Simulation summary

At the PBE level, Ti2Pt2SiGe (P-4m2, no. 115) shows a hole mass (harmonic mean over directions) of 0.699 m_e.